r2SCAN gives Ga2CoZr6H10 [P-62c, hexagonal] a formation energy of -0.51 eV/atom.

r2SCAN+rVV10 predicts that InPdTe4 [C2/m, monoclinic] has a formation energy of -0.28 eV/atom.

r2SCAN+rVV10 gives CuAs7PS7Br [P21/c, monoclinic] a formation energy of -0.21 eV/atom.

r2SCAN gives Sn3CaBa [Cmcm, orthorhombic] a formation energy of -0.66 eV/atom.

r2SCAN predicts that CsBa2Ni2H11 [I4/mmm] has a formation energy of -0.36 eV/atom.

r2SCAN predicts that Mg5Pd4Au [P4/mmm] has a formation energy of -0.70 eV/atom.

r2SCAN+rVV10 predicts that Pb2Cs3I3Br4 [Immm, orthorhombic] has a formation energy of -1.41 eV/atom.

r2SCAN gives Mo2NbTi2 [R-3m, rhombohedral] a formation energy of -0.11 eV/atom.